First-principles data

A (010) film of CoPt3Ni3 (about 7 Å thick (on the ordered crystal's own axes), with Pd for the outermost Pt) was studied in HSEsol, where its vacuum work function equals 4.88 eV.

Within r2SCAN+rVV10, a 2D sheet of SnSi4C3Ge2 in #44 (2-layer slab) is found to have an average nearest-neighbor distance of 2.025 Å, a vertical distance between the top and bottom atoms of 28.11 Å and an average spacing between neighboring layers of 15.93 Å.

Within r2SCAN, a (001) slab of Mo2C (dimolybdenum carbide) in #58 (film thickness 10.5 Å) is found to have a surface energy per unit area of 3.21 J m-2.

Within HSE06, a (11-20) slab of ordered Mg0.25Hg0.75Te in #160 (film thickness 4.6 Å) is found to have a theoretical minimum vertical band gap of 2.273 eV.